Within r²SCAN, a Zn atom (bonded to 4 O; 2.71 Å from the defect) at an O vacancy (charge 0; the missing O was bonded to 1 Ga and 2 Zn; nearest metals Zn at 1.6 Å, Ga at 1.7 Å, Zn at 1.8 Å, Zn at 2.7 Å and Zn at 3.3 Å) in InGaZnO4 (amorphous) (remark: such values missed their lab check; a learned potential made the glass) is found to have a QCC C_Q for Zn-67 of 10.8 MHz and an asymmetry η_Q of the quadrupole coupling tensor of 0.17.